Calculated properties

hexagonal AlScCO in P63mc, temperature: 300, bands: hse06, carriers: electrons, doping: 19; strained cells' stresses (r²SCAN); longitudinal modulus, as AMSET was given it 357 GPa
K3SbSe3 in P213; strained cells' stresses (r²SCAN+rVV10); longitudinal modulus, as AMSET was given it 30 GPa
tetragonal Al2BeSiN4 in I-42m; strained cells' stresses (r²SCAN+rVV10); longitudinal modulus, as AMSET was given it 420 GPa
rhombohedral Bi2CaSe4 in R-3m; strained cells' stresses (r²SCAN+rVV10); longitudinal modulus, as AMSET was given it 66 GPa
orthorhombic GaY3S6 in Cmc21; strained cells' stresses (r²SCAN); longitudinal modulus, as AMSET was given it 113 GPa
tetragonal MgAg2GeTe4 in I-4; strained cells' stresses (r²SCAN+rVV10); longitudinal modulus, as AMSET was given it 62 GPa
cubic Zn8TeSe7 in F-43m; strained cells' stresses (r²SCAN); longitudinal modulus, as AMSET was given it 101 GPa
tetragonal AlCd2CuS4 in I-4; strained cells' stresses (r²SCAN); longitudinal modulus, as AMSET was given it 106 GPa
orthorhombic Mg5Se4S in Cmc21, temperature: 900, bands: hse06, carriers: electrons, doping: 19; strained cells' stresses (r²SCAN); longitudinal modulus, as AMSET was given it 75 GPa
chalcopyrite lithium aluminum telluride; strained cells' stresses (r²SCAN+rVV10); longitudinal modulus, as AMSET was given it 51 GPa
tetragonal CdAg2GeTe4 in I-4; strained cells' stresses (r²SCAN+rVV10); longitudinal modulus, as AMSET was given it 64 GPa
orthorhombic Pd3Ta2Se8 in Pbam, temperature: 600, carriers: electrons, doping: 19; strained cells' stresses (r²SCAN+rVV10); longitudinal modulus, as AMSET was given it 62 GPa
ZnInGaO4 in R3m; strained cells' stresses (r²SCAN); longitudinal modulus, as AMSET was given it 265 GPa
orthorhombic Nb8RaO14 in Pbam; strained cells' stresses (r²SCAN); longitudinal modulus, as AMSET was given it 344 GPa
monoclinic Ca2P2Se6 in P21/c; strained cells' stresses (r²SCAN); longitudinal modulus, as AMSET was given it 57 GPa
monoclinic CuNaSe2 in P21/c, temperature: 600, bands: hse06, carriers: electrons, doping: 19; strained cells' stresses (r²SCAN+rVV10); longitudinal modulus, as AMSET was given it 64 GPa
CaMg2Bi2 in P-3m1; strained cells' stresses (r²SCAN); longitudinal modulus, as AMSET was given it 74 GPa
monoclinic BiTl2SbTe4 in P2/m; strained cells' stresses (r²SCAN+rVV10); longitudinal modulus, as AMSET was given it 63 GPa
monoclinic NdLiO2 in P21/c, temperature: 300, carriers: electrons, doping: 19; r²SCAN; longitudinal modulus, as AMSET was given it 202 GPa
Sc2TiO5 in Cmc21; strained cells' stresses (r²SCAN+U); longitudinal modulus, as AMSET was given it 269 GPa
MgZn3Te4 in I-42m; strained cells' stresses (r²SCAN+rVV10); longitudinal modulus, as AMSET was given it 76 GPa
rhombohedral Zn2TeS in R3m; strained cells' stresses (r²SCAN+rVV10); longitudinal modulus, as AMSET was given it 101 GPa
monoclinic Ga2Ag2TeSe3 in C2; strained cells' stresses (r²SCAN+rVV10); longitudinal modulus, as AMSET was given it 77 GPa
rocksalt magnesium sulfide, temperature: 300, bands: hse06, carriers: holes, doping: 19; strained cells' stresses (r²SCAN+rVV10); longitudinal modulus, as AMSET was given it 162 GPa
monoclinic Ca4SrO5 in C2/m, temperature: 300, carriers: electrons, doping: 19; r²SCAN; longitudinal modulus, as AMSET was given it 210 GPa
tetragonal BeMgGe2As4 in I-4; strained cells' stresses (r²SCAN); longitudinal modulus, as AMSET was given it 120 GPa
hexagonal GaBa3N3 in P63/m; strained cells' stresses (r²SCAN); longitudinal modulus, as AMSET was given it 74 GPa
cubic HgMg3S4 in P-43m; strained cells' stresses (r²SCAN+rVV10); longitudinal modulus, as AMSET was given it 86 GPa
InAlSb2 in I-42d, temperature: 900, bands: hse06, carriers: holes, doping: 19; strained cells' stresses (r²SCAN+rVV10); longitudinal modulus, as AMSET was given it 88 GPa
tetragonal MgTl2SiTe4 in I-42m; strained cells' stresses (r²SCAN); longitudinal modulus, as AMSET was given it 39 GPa
rocksalt barium polonide; strained cells' stresses (r²SCAN+rVV10); longitudinal modulus, as AMSET was given it 52 GPa
orthorhombic Ga4Bi2O9 in P21212, temperature: 900, bands: hse06, carriers: electrons, doping: 19; strained cells' stresses (r²SCAN); longitudinal modulus, as AMSET was given it 178 GPa